Ni3Pd (space group No. 12) was studied in GGA-PBE, where its min. Pd–1NN distance equals 2.539 Å and its maximum first-shell bond length around palladium equals 2.705 Å.
Within GGA-PBEsol, Ni5Pd3 (space group No. 6) is found to have a min. Pd–1NN distance of 2.537 Å and a maximum first-shell bond length around palladium of 2.783 Å.
ordered PtPdGe0.5Si1.5 (space group No. 6) was studied in r2SCAN meta-GGA, where its min. Pd–1NN distance equals 2.431 Å and its maximum first-shell bond length around palladium equals 2.986 Å.
Co3PdTe4 (space group P2/m) was studied in GGA-PBE (remark: doubtful), where its min. Pd–1NN distance equals 2.709 Å and its maximum first-shell bond length around palladium equals 2.801 Å.
Ni3Pd2PtSi3 (space group No. 6) was studied in GGA-PBE, where its min. Pd–1NN distance equals 2.310 Å and its maximum first-shell bond length around palladium equals 2.980 Å.
Within GGA-PBE, NiPdSi2 (space group No. 4) is found to have a min. Pd–1NN distance of 2.437 Å and a maximum first-shell bond length around palladium of 3.068 Å.
PdPtS2Se2 (space group No. 4) was studied in rev-vdW-DF2, where its min. Pd–1NN distance equals 2.348 Å and its maximum first-shell bond length around palladium equals 2.470 Å.
PtPdAu2 (space group P2/m) was studied in GGA-PBEsol, where its min. Pd–1NN distance equals 2.809 Å and its maximum first-shell bond length around palladium equals 2.824 Å.
Within GGA-PBE, Ag2PdSn (space group No. 6) is found to have a min. Pd–1NN distance of 2.853 Å and a maximum first-shell bond length around palladium of 3.109 Å.
Within GGA-PBE, Pd3HgCd3Sn (space group Pm) is found to have a min. Pd–1NN distance of 2.774 Å.
Within r2SCAN meta-GGA, NiPdPt2Si4 (space group No. 6) is found to have a min. Pd–1NN distance of 2.345 Å and a maximum first-shell bond length around palladium of 2.858 Å.